compound	space group	system	theory	mean nearest-neighbour (NN) spacing [angstrom]	distance between the top and bottom atomic planes of the slab [angstrom]	minimum atomic pair distance r_min [angstrom]
Cu3Al4	R-3m	(11-20) surface, 4.2 Å film	r²SCAN	2.535	2.813	2.481
(100) Co4Ni5 surface	I4/mmm, No. 139	14.7 Å slab	r²SCAN	2.406	13.41	2.306